Ca2Ga2O5 (Ima2) by r2SCAN+rVV10 -> calculated max. energy gap near EF 2.999 eV, calculated energy of the lowest unoccupied state relative to the highest occupied state 2.999 eV